DFT results

PBE run on PtNiCo2 (P4mm, No. 99) finished: cell volume per atom = 12.3 Å³ per atom
r2SCAN run on TaNb2P3 (Immm) finished: cell volume per atom = 16.3 Å³ per atom
PBE run on GeSi2N4 (Pm, No. 6), uniaxial [001] strain of -2% finished: cell volume per atom = 11.2 Å³ per atom
PET-OMAD-S (machine-learned potential) run on TaWC2 (Fd-3m, No. 227) finished: cell volume per atom = 10.6 Å³ per atom